Simulation summary

[HISS+SOC] ZrSnS₃Se (space group Pmn2₁, orthorhombic), two-dimensional crystal, layer count 1 (remark: doubtful): conduction band minimum below the vacuum level = 6.05 eV
[DFT-LDA] YAgAl (space group P-6m2), (11-20) surface, 11.4 Å film (remark: doubtful: the cells may differ in a second way, such as a distortion that only some of them made, so their differences needn't come from the stated change): WF = 4.04 eV
[DD-PBE0] InGa₃Al₂P₆ (space group C2, monoclinic): calculated largest energy gap near the Fermi level = 2.183 eV, calculated energy of the lowest unoccupied state relative to the highest occupied state = 2.183 eV
[r2SCAN meta-GGA] Ti2MoRh (space group Fm-3m): density of states N(E) averaged over approximately E_F ± 0.4 eV = 0.790 states/eV per atom
[MS2] Mg₂NiS₄ (space group Imma, orthorhombic) (remark: doubtful: it includes the strain energy of another functional's geometry): ΔE_f = -0.85 eV/atom
[HSE06 hybrid DFT] Eu₂PBr (space group R3̄m, rhombohedral), (101̄0) slab, 6.1 Å slab: net magnetization = 3.50 Bohr magnetons per atom
[HSE12s] Tl3FeCl5 (space group Fmmm), neutral Tl vacancy (14-fold site), 36-atom cell: total spin moment per cell = 17 μB, maximum atom-resolved spin moment = 3.732 μB
[HSE06 hybrid DFT] Mg3V2O8 (space group Cmce), Au substituting for V, 1 in 4 (remark: doubtful: the moment doesn't fit the electron count, so bands are partly filled on this k-mesh): calculated largest energy gap near the Fermi level = 1.876 eV, calculated energy of the lowest unoccupied state relative to the highest occupied state = 0.000 eV, total spin moment per cell = 1 μB, maximum atom-resolved spin moment = 0.301 μB [lab value: undoped Mg3V2O8 (Cmce): optical gap = 3.85 eV (fundamental absorption boundary, optical absorption)]
[DFT (PBEsol)] NaLiMn₂Cl₆ (space group R3, rhombohedral) (remark: doubtful): effective mass of electrons = 5.55 m_0
[r²SCAN+D3(BJ)] ordered PtSe₁.₈Te₀.₂ (space group P3m1, trigonal), neutral Se vacancy defect (site 7 of 9), 45-atom simulation cell, with respect to the elemental phases: E_f = 2.04 eV
[DFT (PBEsol)] Fe₂Co₃Ni₂, (100) surface slab, thickness t ≈ 8 Å (ordered-cell indices), Ru substitution at the outermost Fe sites: nearest-neighbor distance averaged over all atoms = 2.415 Å, thickness between the outermost atoms = 7.069 Å, minimum distance d_min from a substitution site to any atom in the rest of the slab = 2.441 Å
[GW (G0W0@r²SCAN)] CuGaCl₂I₂ (space group P1, triclinic), Cl-site Br (site 1 of 2), site fraction 1/12: calculated largest energy gap near the Fermi level = 3.826 eV, calculated energy of the lowest unoccupied state relative to the highest occupied state = 3.826 eV
[HSE06+D3(BJ)] Ga₅Al₃Te₃Se₅ (space group P3m1, trigonal), Ga-site Si (site 4 of 5), site fraction 1/15: calculated energy of the lowest unoccupied state relative to the highest occupied state = 0.000 eV
[r2SCAN meta-GGA] CdZnSeTe (space group I2₁2₁2₁, orthorhombic), neutral Te-on-Zn antisite, 32-atom simulation cell, with respect to the elemental phases: E_f = 2.99 eV
[DFT-LDA] Mn3FePdNi5 (space group Pmm2) (remark: doubtful: it includes the strain energy of another functional's geometry): ΔE_f = 0.14 eV/atom
[rVV10] h-W₂N₃, N-site As (3-fold site), site fraction 1/24: substitution energy E_sub = -0.20 eV